Calculated properties

formula  symmetry  theory  E_form [eV per atom]
CdSc2HfO6  R3  r2SCAN  -3.29